With r²SCAN, we obtain for Ca2Pd3Au (space group R-3m) a V_zz(Ca) of -0.05 ×10²¹ V/m², an EFG asymmetry parameter η at the Ca site of 0.00, a Ca quadrupolar coupling constant C_Q (absolute value) of 0.049 MHz, a highest zero-field quadrupole resonance frequency of the Ca nuclei of 0.010 MHz, a V_zz(Pd) of -11.3 ×10²¹ V/m² and an EFG asymmetry parameter η at the Pd site of 0.04.
Calculations on O11Te4Y2 (space group C2/c) with r²SCAN yield a V_zz(Y) of 3.89 ×10²¹ V/m² and an EFG asymmetry parameter η at the Y site of 0.87.
With r²SCAN, we obtain for Ca2P3Pt7Ti (space group I-4m2) a V_zz(Ca) of -0.69 ×10²¹ V/m², an EFG asymmetry parameter η at the Ca site of 0.56, a Ca quadrupolar coupling constant C_Q (absolute value) of 0.680 MHz, a highest zero-field quadrupole resonance frequency of the Ca nuclei of 0.141 MHz, a V_zz(Ti) of 0.37 ×10²¹ V/m² and an EFG asymmetry parameter η at the Ti site of 0.00.
With r2SCAN+rVV10, we obtain for BiPd2Te2 (space group P63/mmc) a V_zz(Bi) of 38.4 ×10²¹ V/m², an EFG asymmetry parameter η at the Bi site of 0.00, a Bi quadrupolar coupling constant C_Q (absolute value) of 392 MHz, a highest zero-field quadrupole resonance frequency of the Bi nuclei of 65.4 MHz, a V_zz(Pd) of 0.72 ×10²¹ V/m² and an EFG asymmetry parameter η at the Pd site of 0.00.